Sr₂TeF₂ (I4/mmm, #139), Br at the Te position, at the chemical potential limit most favorable to the defect | r²SCAN with HSE06 band edges | formation energy with Fermi level in mid gap: -0.53 eV